We ran PBEsol on Mg2V2O7 (space group P-1) (uniaxially strained by +0.8% along [100]) (remark: without LO-TO splitting) and found that its highest Γ-point phonon frequency is 1019 cm^-1.
When Ag3InAl6 (space group P-3m1) is calculated with TM (remark: doubtful), the density of states within about 0.2 eV of the Fermi energy is 0.334 states/eV per atom.
When HgMg5S3Se3 (space group P3m1) is calculated with PBEsol, the electron effective mass m* is 0.19 m_e.
We ran PBEsol on AgMg2GaO4 (space group I-42m) (+2.25% shear strain between [001] and [100]) and found that its lowest optical phonon frequency at Γ (imaginary shown as negative) is 81.40 cm^-1.
When TaNb2WP4 (space group Pmm2) is calculated with r2SCAN+SOC, the density of states within about 0.2 eV of the Fermi energy is 0.389 states/eV per atom.
When L12 AuAg3 is calculated with PET-MAD-S 1.6 (machine-learned potential), the lowest optical phonon frequency at Γ (imaginary shown as negative) is 90.51 cm^-1.
We ran HSE06 on SnGeSi2O8 (space group Immm) and found that its heat of formation is -2.2 eV/atom.
When BaCaSnO4 (space group Cmcm) (on the lattice of BaSrSnO4) is calculated with r2SCAN, the lowest optical phonon frequency at Γ (imaginary shown as negative) is -155.2 cm^-1.
We ran r2SCAN on ThSi2-type YSi2 (space group I41/amd) (+3% biaxial strain in the (110) plane, other dimensions held) and found that its ⟨d_NN⟩ is 2.621 Å, its shortest bond length from Y to its first coordination sphere is 3.068 Å and its d_max from Y to its first coordination shell is 3.229 Å.
We ran PBEsol on AuBO2 (space group I-42d) (remark: without LO-TO splitting) and found that its highest Γ-point phonon frequency is 941 cm^-1.
When Cd4HgSe5 (space group I-4) is calculated with PBEsol, the C33 is 63.32 GPa, the C44 is 22.30 GPa, the ν_H is 0.366, the aggregate compressional wave velocity V_P is 3.428 km s⁻¹, the v_t (polycrystal) is 1.574 km s⁻¹ and the Debye characteristic temperature from elastic data is 173.4 K.
When Cu2ZnSnS2Te2 (space group Fmm2) (under 4 GPa pressure) is calculated with r2SCAN (remark: without LO-TO splitting), the highest Γ-point phonon frequency is 315 cm^-1.